Computed values

La3AlC3 (space group Pnma) | r2SCAN+D4 | magnetic moment per atom: 0.00 μB/atom
holmium orthoferrite perovskite | HSE06 (remark: 4f moments left out) | magnetic moment per atom: 0.00 μB/atom [measured: saturation moment per atom = 0.0082 μB (orthoferrite, in a saturating field, weak ferromagnetic moment of canted antiferromagnet)]
ScFe$_{6}$Sn$_{6}$ (space group P6/mmm, no. 191) | r2SCAN | magnetic moment per atom: 0.00 μB/atom
Sr2PbTeO6 (space group C2/m) | HSE06 | magnetic moment per atom: 0.00 μB/atom
ZrIn$_{3}$ (space group I4/mmm, no. 139) | r2SCAN+rVV10 | magnetic moment per atom: 0.00 μB/atom
Li₂TmPd₂ (space group I4/mmm) | r2SCAN (remark: 4f moments left out) | magnetic moment per atom: 0.00 μB/atom
La$_{12}$Ni$_{23}$Rh$_{36}$Ga (space group P$\bar{6}$m2, no. 187) | r2SCAN | magnetic moment per atom: 0.00 μB/atom
Ag$_{4}$Sn$_{3}$Se$_{8}$ (space group P4$_{1}$32, no. 213) | r2SCAN+rVV10 | magnetic moment per atom: 0.00 μB/atom
ordered FeGa$_{0.25}$Al$_{0.75}$ (space group P4/mmm, no. 123) | r2SCAN | magnetic moment per atom: 0.00 μB/atom
YFe$_{2}$GaC (space group Cmcm, no. 63) | PBEsol | magnetic moment per atom: 0.00 μB/atom
Sc$_{3}$MoO$_{6}$ (space group R$\bar{3}$, no. 148) | HSE06 | magnetic moment per atom: 0.00 μB/atom
magnesium thiochromite (space group Fd$\bar{3}$m, no. 227) | r2SCAN+rVV10 | magnetic moment per atom: 0.86 μB/atom